Simulation summary

When TlFe₂I₈ (space group C2/m, #12) is calculated with r2SCAN+U+rVV10, the E_f is -0.27 eV/atom.
We ran r2SCAN on Ti2CoRhAs2 (space group Pm) and found that its energy offset between the first and second valence bands is 0.00 eV.
When RbNTeO₃F₄ (space group P1̄, #2) is calculated with r2SCAN shifted to the HSE06 gap, the direct absorption onset at α = 1 μm⁻¹ is 5.51 eV, the calculated excess of the optical onset over the energy gap is 0.09 eV, the direct absorption onset at α = 10 μm⁻¹ is 6.27 eV, the direct contribution to the absorption coefficient at 589 nm is 0.00 per μm and the theoretical maximum power conversion efficiency of a 0.5 μm thick solar cell from direct absorption is 0.0 %.
When Mg₂PdSn (space group P4/mmm, #123) is calculated with r2SCAN, the wavelength of the dip in R(λ) is 420 nm and the reflectance at the dip minimum is 53 %.
When Hf₂Mn₇ (space group C2, #5) is calculated with r2SCAN, the electronic density of states N(E_F) with SO coupling is 0.79 per eV per atom and the cohesive energy with SOC is 3.91 eV/atom.
We ran r2SCAN+rVV10 on Ba₄SbSe₂Br (space group I4/mmm, #139) and found that its atomic volume is 38.5 Å^3/atom.
We ran r2SCAN on RbNa2ZrF8 (space group P2/m) and found that its ΔE_hull is 40 meV atom⁻¹, its cohesive energy is 4.52 eV/atom and its crystal density is 3.13 g cm⁻³.
When Nb₂Se₃S (space group P3̄m1, #164) is calculated with r2SCAN+rVV10, the d_NN(Nb–S) is 2.48 angstrom and the d_NN(Nb–Se) is 2.60 angstrom.
We ran r2SCAN on La₂RhAu₃Sn₄ (space group P4̄m2, #115) and found that its calculated band gap E_g is 0.00 eV.
We ran r2SCAN+rVV10 on Ca₃BiP (space group Pm3̄m, #221) and found that its electric field gradient V_zz at Ca is -8.12 ×10²¹ V/m², its EFG asymmetry parameter η at the Ca site is 0.00, its abs(C_Q) for Ca is 8.01 MHz, its highest pure quadrupole resonance frequency of calcium is 1.72 MHz, its electric field gradient V_zz at Bi is 0.00 ×10²¹ V/m² and its electric field gradient V_zz at P is 0.00 ×10²¹ V/m².
We ran r2SCAN on orthorhombic SrCuO₂ and found that its mean local plus induced spin moment per Cu atom is 0.61 Bohr magnetons.
When V₂Pd₃ (space group I4/mmm, #139) is calculated with r2SCAN (remark: metallic, and in good metals electrons carry most of the heat), the ratio of bulk modulus to shear modulus is 2.27, the compressional wave velocity is 5.09 km s⁻¹, the shear sound velocity is 2.68 km s⁻¹, the v_m is 3.00 km s⁻¹, the T_D is 366 K and the glass limit of κ_lat is 0.98 W/(m K).